First-principles data

compound	space group	functional	result
MgCd3O4	Pm	r2SCAN meta-GGA	ρ 5.810 g/cm^3; average nearest-neighbor distance ⟨dNN⟩ 2.084 Å; unit cell dimension a 5.625 Å; length of lattice vector b 3.502 Å; c 6.173 Å; lattice angle β of the conventional cell 90.30 deg
Al4NiAg3	R-3m	DFT (PBE)	ρ 6.472 g/cm^3; average nearest-neighbor distance ⟨dNN⟩ 2.745 Å; unit cell dimension a 5.770 Å; c 13.09 Å; average distance from Ag to its 12 nearest neighbors 2.815 Å; average distance from Ni to its 12 nearest neighbors 2.815 Å
PbSi5Ge4C2	Cm, #8	r2SCAN meta-GGA	ρ 4.910 g/cm^3; average nearest-neighbor distance ⟨dNN⟩ 2.139 Å; unit cell dimension a 16.42 Å; length of lattice vector b 3.733 Å; c 7.488 Å; lattice angle β of the conventional cell 102.6 deg
Sn3SiC4	P-43m	r2SCAN meta-GGA	ρ 6.214 g/cm^3; average nearest-neighbor distance ⟨dNN⟩ 2.022 Å; unit cell dimension a 4.870 Å; average distance from Sn to its 4 nearest neighbors 2.175 Å; average distance from Si to its 4 nearest neighbors 1.930 Å